PBE predicts that monoclinic NaCo5O3F5 (No. 8) (-1.5% strain applied along the [010] axis) (remark: not the ground state) has a volume of 11.7 Å³/atom.
PET-MAD-S 1.6 (machine-learned potential) gives rhombohedral gallium phosphide (GaP) (No. 166) a transverse speed of sound in a polycrystal of 3.507 km/s and an elastic Debye temperature of 424.1 K. Experiment gives GaP (F-43m) a transverse speed of sound of 3.75 km/s and a Debye temperature of 444 K (from elastic constants).
EAM (force field) gives orthorhombic W6Mo (No. 69) a bulk modulus of 305 GPa.
Stillinger-Weber (force field) gives tetragonal Hg3S2Se (No. 119) a lowest optical phonon at the zone centre (negative if imaginary) of 58.21 cm⁻¹.
r2SCAN gives cubic KOsCa2O6 (No. 225) a net magnetic moment of 0.10 μB/atom.
HSE06 gives hexagonal BaLa3Sb3S (No. 187) a computed band gap of 0.91 eV.
PBEsol predicts that tetragonal Hf2Ag (No. 139) has a density of 12.90 g/cm³, a mean distance to the nearest neighbour of 2.972 Å, a lattice constant a of 3.182 Å, a lattice constant c of 11.82 Å and a mean distance from the Hf site to its 12 nearest neighbours of 3.061 Å.
r2SCAN gives trigonal YScAlN3 (No. 156) a hole mass (harmonic mean over directions) of 0.436 m_e, a shear modulus (Hill average) of 120.4 GPa, a Young's modulus (Hill average) of 302.1 GPa, an elastic constant C11 of 374.3 GPa and an elastic constant C12 of 137.5 GPa.
rev-vdW-DF2 predicts that WMoO6 (Pmc21) (+1.5% biaxial strain in the (001) plane) has a longest distance from O to its first shell of neighbours of 2.101 Å and a strain normal to the (001) plane of -2.172 %.
PBEsol gives MgZnSSe (P3m1) a lattice constant a of 3.982 Å, a lattice constant c of 13.10 Å, a density of 3.704 g/cm³, a mean distance to the nearest neighbour of 2.398 Å, a shortest distance from Se to its first shell of neighbours of 2.447 Å and a longest distance from Se to its first shell of neighbours of 2.577 Å.
PBEsol gives tetragonal tantalum arsenide (TaAs) (No. 109) an elastic constant C44 of 88.75 GPa, a Poisson's ratio (Hill average) of 0.285, a longitudinal speed of sound in a polycrystal of 5.066 km/s, a transverse speed of sound in a polycrystal of 2.777 km/s and an elastic Debye temperature of 357.9 K.
PBE predicts that hexagonal diplatinum silicide (Pt2Si) (No. 194) has a density of states within about 0.2 eV of the Fermi level of 0.412 states/eV per atom.
PET-OMat-S (machine-learned potential) gives Sc2O3 (C2/m) (-3.6% uniaxial strain along [001]) an energy relative to the unstrained cell of 10.12 meV/atom and a uniaxial stress, positive in tension of -7.123 GPa.
PBE gives orthorhombic TiZr2NbN4 (No. 65) a density of states within about 0.2 eV of the Fermi level of 0.429 states/eV per atom.
PET-MAD-S 1.6 (machine-learned potential) predicts that orthorhombic Ag2FBr (No. 59) has a lowest optical phonon at the zone centre (negative if imaginary) of -29.36 cm⁻¹.
r2SCAN predicts that rhombohedral ZrTi2Nb2N5 (No. 160) (ε = -3.6% along [0001], all other strain components zero) has a mean distance to the nearest neighbour of 2.152 Å, a shortest distance from Zr to its first shell of neighbours of 2.224 Å and a longest distance from Zr to its first shell of neighbours of 2.226 Å.
PBE gives Li6BiSbO8 (P2) a mean electron effective mass of 0.60 m_e.
r2SCAN gives BaSrHf2O6 (P4/mmm) (remark: doubtful) a hole mass (harmonic mean over directions) of 1.257 m_e.
HSE06@PBE predicts that trigonal Pb2ZnI6 (No. 156) has a computed smallest direct gap of 2.453 eV.
PET-OMat-S (machine-learned potential) gives trigonal Mg4CdSnO6 (No. 164) a volume of 11.3 Å³/atom.
PBEsol predicts that trigonal WVC2 (No. 156) (at the lattice parameters of WSiC2) has a mean distance to the nearest neighbour of 1.941 Å and a mean distance from the V site to its 4 nearest neighbours of 1.913 Å.
PBEsol gives Mg3Sb2 (Pn-3m) a computed smallest direct gap of 0.461 eV.
PET-OMat-S (machine-learned potential) gives monoclinic B6AlSb7 (No. 8) a bulk modulus of 85 GPa.
r2SCAN predicts that trigonal strontium disilicide (SrSi2) (No. 164) has a lowest optical phonon at the zone centre (negative if imaginary) of 152.3 cm⁻¹.